Calculations on a Ga vacancy near the interface of SiO2 on GaN(1-100) (4.3 Å into the GaN from interface 2, at a site bonded to 4 N) with hybrid DFT (HSE06) (remark: one site in one model; this method missed its lab check) yield a transition level above valence band of GaN (0/-1) of 1.36 eV, a transition level below conduction band of GaN (0/-1) of 1.85 eV, a transition level above valence band of amorphous SiO2 (0/-1) of 2.63 eV, a transition level below conduction band of amorphous SiO2 (0/-1) of 4.84 eV, a transition level above valence band of GaN (-1/-2) of 1.87 eV and a transition level below conduction band of GaN (-1/-2) of 1.34 eV.